DFT results

1. melt-quenched amorphous 69.5La2O3-30.5ZrO2 (mol%): r2SCAN+rVV10 (remark: a learned potential made the glass) isochoric specific heat capacity from harmonic phonons at 500 K 0.388 kJ/(kg K), isochoric specific heat capacity from harmonic phonons at 600 K 0.396 kJ/(kg K)
2. amorphous Ni61Si33Ta6: r2SCAN (remark: a learned potential made the glass; some cells are partly ordered) isochoric specific heat capacity from harmonic phonons at 100 K 0.214 kJ/(kg K), isochoric specific heat capacity from harmonic phonons at 150 K 0.300 kJ/(kg K), isochoric specific heat capacity from harmonic phonons at 200 K 0.349 kJ/(kg K), isochoric specific heat capacity from harmonic phonons at 250 K 0.379 kJ/(kg K), isochoric specific heat capacity from harmonic phonons at 300 K 0.397 kJ/(kg K), isochoric specific heat capacity from harmonic phonons at 400 K 0.417 kJ/(kg K)